First-principles data

Calculations on gaseous NiF(acac)⁻ (doublet, anion of: (acetylacetonato)fluoronickel) with ωB97X-D3(BJ) yield a Hirshfeld atomic charge of Ni of 0.00 e, a Hirshfeld atomic charge of F of -0.48 e, a q<sub>Hirshfeld</sub>(acac) of -0.52 e, a Hirshfeld atomic spin population of nickel of 0.94, a Hirshfeld atomic spin population of fluorine of 0.03 and a Hirshfeld spin population on the acetylacetonato ligand of 0.02. Calculations on gaseous NiCl2(py)⁺ (doublet, cation of: dichloro(pyridine)nickel) with ωB97X-D3(BJ) (remark: a ground state's spin is unsure) yield a Hirshfeld atomic charge of Ni of 0.53 e, a lowest Cl Hirshfeld atomic charge of 0.00 e, a highest Hirshfeld charge on any Cl atom of 0.01 e, a Hirshfeld charge on the pyridine ligand of 0.46 e, a Hirshfeld atomic spin population of nickel of 1.72 and a minimum Hirshfeld atomic spin population ρ<sub>s</sub>(Cl) of -0.41.